Calculated properties

| Formula | System | Theory | Remark | Result |
|---|---|---|---|---|
| OH-terminated amorphous TiO2 (4.1 OH nm⁻²) | reaction MoCl5 → MoCl4* + Cl* at a full inhibitor layer of butylphosphonic acid (bound by BuPO3H2 + OH* → PC4H10O3* + H2O; 3.4 per nm²), less one molecule per cell,, 1.46 nm² cell | r2SCAN+rVV10 | not checked against measurements; one patch of a glass that a learned potential made; the reference layer relaxed to a lower form | reaction energy with the products still adsorbed, referenced to the separated reactants -0.76 eV |
| scission of surface-bound CCO into surface-bound CO and a carbon adatom on W(110) | - | RPBE//rev-vdW-DF2 | not checked against measurements | reaction energy at infinite separation of the adsorbed species -0.22 eV |
| splitting of Co(CH2CHCH2)(CO)3* into Co(CO)3* and CH2CHCH2* on the CoSi2(111) surface with silicon as the outermost layer | - | rev-vdW-DF2 | this method puts whole depositions too far uphill; an adsorbed state has a lower form, perhaps behind a barrier | reaction energy at infinite separation of the adsorbed species -1.64 eV |
| amorphous HfO2 with 6.7 OH per nm² | reaction O-H* + WCl5 → O-WCl4* + HCl, 1.19 nm² cell | optB88-vdW//r2SCAN+rVV10 | not checked against measurements; one patch of a glass that a learned potential made; other bonds change too | reaction energy with the products still adsorbed, referenced to the separated reactants -2.05 eV; overall energy change of reaction from isolated reactants to isolated products -1.53 eV; gaseous product desorption energy 0.52 eV |
| reaction cyclo[CH(SiCl2)CHCHCHCH]* → cyclo[CH(SiCl)CHCHCHCH]* + Cl* on Si-terminated ZrSi2(021) (axes c < a < b) | - | rev-vdW-DF2 | not checked against measurements | reaction energy at infinite separation of the adsorbed species -0.63 eV |
| SiCl2SiCl3* → SiCl3* + SiCl2* on TiSi(210) (Si-term., b < c < a) | - | r2SCAN+rVV10//rev-vdW-DF2 | not checked against measurements | reaction energy at infinite separation of the adsorbed species -0.41 eV |
| Mo(110), with half a layer of O in threefold hollows (2×1) | reaction SiMe3(NMe2) → SiMe3* + NMe2* (SiMe3(NMe2) = (dimethylamino)trimethylsilane), 1.12 nm² cell | RPBE//r2SCAN+rVV10 | not checked against measurements | reaction energy with the products still adsorbed, referenced to the separated reactants 0.50 eV |
| F atom transfer from adsorbed AlHF to the Al-terminated Al3Ti(110) surface, leaving AlH* | - | RPBE//rev-vdW-DF2 | this method puts whole depositions too far uphill | reaction energy at infinite separation of the adsorbed species 0.42 eV |
| surface reaction Al(CH2CHCH2)Cl_ads → Al(CH2CHCH2)_ads + Cl_ads on CoAl(110), Al/Co termination | - | optB88-vdW//rev-vdW-DF2 | this method puts whole depositions too far uphill | reaction energy at infinite separation of the adsorbed species 0.19 eV |
| clean copper (111) surface | reaction tBuCOOH → O2CtBu* + H* (by O-H scission; tBuCOOH = pivalic acid), 0.88 nm² cell | rev-vdW-DF2//r2SCAN+rVV10 | not checked against measurements | reaction energy with the products still adsorbed, referenced to the separated reactants -0.85 eV |
| the reaction Ni(dmap)2* → Ni(CH3N(CH2)CH2CH(CH3)O)(dmap)* + H* on Ni-terminated δ-Ni2Si(100) (axes b < a < c) | dmap: 1-dimethylamino-2-propoxide | RPBE//rev-vdW-DF2 | this method puts whole depositions too far uphill | reaction energy at infinite separation of the adsorbed species 0.04 eV |
| CH3C(CH3)CH3* → CH3C(CH2)CH3* + H* step on ruthenium/silicon-terminated CsCl-type RuSi(110) | - | optB88-vdW//rev-vdW-DF2 | not checked against measurements | reaction energy at infinite separation of the adsorbed species 0.13 eV |
| H-passivated Si(100)-2×1 with each dimer atom bonded to one H | reaction Si-H* + Ru(dmbd)(CO)3 → Si-Ru(CO)3(dmbd·H)* (Ru(dmbd)(CO)3 = tricarbonyl(2,3-dimethylbutadiene)ruthenium), 1.18 nm² cell | ωB97M-V//r2SCAN+rVV10 | not checked against measurements | reaction energy with the products still adsorbed, referenced to the separated reactants -0.45 eV |
| OH-terminated amorphous Al2O3 (7.2 OH nm⁻²) | reaction [C5H7O2]* + Mo(NMe2)4 → NMe2* + [C5H7O2]Mo(NMe2)3* (Mo(NMe2)4 = tetrakis(dimethylamido)molybdenum) at a full inhibitor layer of acetylacetone (enol) (bound by Hacac + OH* → C5H7O2* + H2O; 3.6 per nm²), 1.11 nm² cell | rev-vdW-DF2//r2SCAN+rVV10 | not checked against measurements; in the adsorbed product the ligand only bridges to the surface; one patch of a glass that a learned potential made; the slab has a lower form | reaction energy with the products still adsorbed, referenced to the separated reactants 1.48 eV |
| the reaction cyclo[CCH2CH2CCHCH2CH2CH]* → cyclo[CCCH2CH2CCHCH2CH2]* + H* on Ir(211) | - | rev-vdW-DF2 | not checked against measurements | reaction energy at infinite separation of the adsorbed species -0.88 eV |
| SiCH3* → CH3* + Si* on Ru(0001) | - | RPBE//rev-vdW-DF2 | not checked against measurements | reaction energy at infinite separation of the adsorbed species 0.73 eV |
| surface reaction IrF3* → IrF2* + F* on the Si-terminated IrSi(011) surface (axes b < a < c) | - | rev-vdW-DF2 | this method puts whole depositions too far uphill | reaction energy at infinite separation of the adsorbed species -0.98 eV |
| reaction cyclo[C(CHCH)CHCHCHCH]* → cyclo[C(CHC)CHCHCHCH]* + H* on Al-terminated RuAl(100) | - | r2SCAN+rVV10//rev-vdW-DF2 | not checked against measurements | reaction energy at infinite separation of the adsorbed species 0.87 eV |
| CH3CH2CH2* → CH3CH2CH* + H* on Rh(211) | - | RPBE//rev-vdW-DF2 | not checked against measurements | reaction energy at infinite separation of the adsorbed species -0.18 eV |
| the reaction CHCHCHCCH* → CHCCHCHC* + H* on Si-terminated NbSi2(10-12) | - | rev-vdW-DF2 | not checked against measurements | reaction energy at infinite separation of the adsorbed species 0.07 eV |
| Si0.5Ge0.5 (100) (2x1, H termination, 1 H/dimer atom) | reaction Si-H* + SiH3(NiPr2) → Si-SiH3* + HNiPr2 (ligand exchange on a hydrogen-ended surface), 1.22 nm² cell | HSE06-D3(BJ)//r2SCAN+rVV10 | not checked against measurements; one random arrangement of the alloy; the by-product is still bonded | ΔE_rxn from the separated reactants to the adsorbed products, prior to desorption -0.26 eV; ΔE_des of the gaseous product 0.07 eV |
| H elimination from cyclo[CH2CH2CHCHCH]* to give CpH* and H* on the Al/Ni-terminated (110) facet of NiAl | - | RPBE//rev-vdW-DF2 | not checked against measurements | reaction energy at infinite separation of the adsorbed species 0.14 eV |
| amorphous SiCN:H dielectric whose H atomic fraction is 39% (represented by Si36N22C28H54) | reaction Si-C + HF → Si-F + H-C of one molecule with one Si-C bond, at one 1.92 Å bond picked for a low transition state, with the attacked Si bonded to 2 N and 2 C, and the leaving C to 1 H and 3 Si at angles of 93°, 102° and 146° to the bond | r2SCAN on r2SCAN+rVV10 geometries | the same calculation in r2SCAN+rVV10 missed its lab check on reaction energies; the glass is a bond-switching model | overall reaction energy from the free gas molecule and guest-free glass to the product (negative if downhill) -1.66 eV |
| the reaction Ti(NH2)* → Ti* + NH2* on N/Ti-terminated TiN(100) | - | rev-vdW-DF2 | this method puts whole depositions too far uphill | reaction energy at infinite separation of the adsorbed species 1.36 eV |
| amorphous SiBCN (hydrogen content 8 at.%, cell composition Si28B24N54C8H10) | reaction B-N + HF → B-F + H-N of one molecule with one B-N bond, at one 1.43 Å bond picked as typical, with the attacked B bonded to 3 N, and the leaving N to 3 B at angles of 111° and 123° to the bond | rev-vdW-DF2 on r2SCAN+rVV10 geometries | the same calculation in r2SCAN+rVV10 missed its lab check on reaction energies; the glass is a bond-switching model; this glass's gap and easiest reactions may be those of defects; the attacked bond doesn't fully break | overall reaction energy from the free gas molecule and guest-free glass to the product (negative if downhill) -0.03 eV |
| surface reaction CH3NCH2_ads → CH2NCH2_ads + H_ads on HfN(100), Hf/N termination | - | r2SCAN+rVV10//rev-vdW-DF2 | not checked against measurements; the program warned about an electronic state | reaction energy at infinite separation of the adsorbed species 0.32 eV |
| OH-terminated amorphous SiO2 (4.1 OH nm⁻²) | reaction O-H* + WCl5 → O-WCl4* + HCl at a full inhibitor layer of bis(dimethylamino)dimethylsilane (bound by SiMe2(NMe2)2 + H* → SiC4H12N* + C2H7N; 2.1 per nm²), 1.45 nm² cell | rev-vdW-DF2//r2SCAN+rVV10 | not checked against measurements; one patch of a glass that a learned potential made; the slab has a lower form | reaction energy with the products still adsorbed, referenced to the separated reactants 0.07 eV; overall energy change of reaction from isolated reactants to isolated products 0.44 eV |
| clean Si(001)-2×1 with one As atom just underneath the site | reaction SiH3CH3(g) → SiH2CH3* + H* (dissociative adsorption) at the two atoms of one dimer (bare Si and bare Si), 2.36 nm² cell | rev-vdW-DF2//r2SCAN+rVV10 | not checked against measurements | energy of the product relative to the separated reactants -1.98 eV |
| Au(111) with 5.2×10¹⁴ Cl/cm² on its terrace | etch step *AuCl + *Cl → AuCl2(g) (the Au is an adatom, and takes Cl from the terrace), 1.16 nm² cell | RPBE//r2SCAN+rVV10 | not checked against measurements | energy change of the surface reaction up to the adsorbed products, without desorption -0.62 eV |
| Nb(110) with 7.3×10¹⁴ F/cm² on its terrace | etch step *NbOF + *F → NbOF2(g) (the Nb is an adatom, and takes F from the terrace), 1.23 nm² cell | rev-vdW-DF2//r2SCAN+rVV10 | not checked against measurements; the open-shell product is less sure | energy change of reaction through to fully separated products 4.07 eV; energy change on desorption of the gaseous product 3.66 eV |
| the reaction SiH3SiH2SiH2* → SiH2SiH2* + SiH3* on Si/Ti-terminated C54-TiSi2(131) (axes a < b < c) | - | r2SCAN+rVV10//rev-vdW-DF2 | not checked against measurements; a bond is so stretched that an adsorbate may be little more than its pieces | reaction energy at infinite separation of the adsorbed species -0.78 eV |
| the reaction CH3C* → CH3* + C* on Si-terminated NiSi2(111) | - | RPBE//rev-vdW-DF2 | not checked against measurements | reaction energy at infinite separation of the adsorbed species 0.33 eV |